formula & system & theory & remark & internuclear distance of the silicon-nitrogen bond [Å] & shortest Si–C bond length [Å] & maximum Si–C bond length [Å] & r(Si_ads–N_surf) [Å] & vertical offset Δz from the highest non-H atom of the pre-adsorption surface [Å] \\
\hline
clean (0001) surface of β-Si3N4 & Si atom (in C5H16NSi2; bonded to N and 2 C, and to N of the surface) of reacted SiMe3(NHSiMe3) (split into C5H16NSi2 (on N and Si) and CH3 (on Si)), adsorbed at a surface density of 0.67 × 10¹⁴ per cm² & r²SCAN+rVV10 & the surface is metastable, as it has a lower form; other products may be lower & 1.80 & 1.86 & 1.87 & 1.75 & 1.4 \\